{"compound": "SD-Li2PO2N", "method": "r2SCAN shifted to the HSE06 gap", "photon energy at which the direct absorption coefficient reaches 1 μm⁻¹ [eV]": 8.31, "computed energy difference ΔE (absorption onset minus band gap) [eV]": 0.74, "photon energy at which the direct absorption coefficient reaches 10 μm⁻¹ [eV]": 8.56, "direct absorption coefficient at 589 nm [per μm]": 0.00, "photovoltaic efficiency limit of a 0.5 μm film from direct optical transitions [%]": 0.0}
{"compound": "MnSb2F12", "space_group": "#2", "method": "r2SCAN+U+rVV10 shifted to the HSE06 gap", "photon energy at which the direct absorption coefficient reaches 1 μm⁻¹ [eV]": 5.22, "computed energy difference ΔE (absorption onset minus band gap) [eV]": 0.58, "photon energy at which the direct absorption coefficient reaches 10 μm⁻¹ [eV]": 5.76, "direct absorption coefficient at 589 nm [per μm]": 0.00, "photovoltaic efficiency limit of a 0.5 μm film from direct optical transitions [%]": 0.0}